- cubic Laves phase NpNi₂: r²SCAN largest atomic magnetic moment 3.41 Bohr magnetons, Js 0.00 T, absolute DOS spin polarization at EF 0.00 %, energy advantage of parallel spin alignment over the best alternative arrangement -59 meV per magnetic atom [lab value: saturation moment per atom = 0.367 μB (Laves phase, polycrystal, 5 K, extrapolated to saturation)]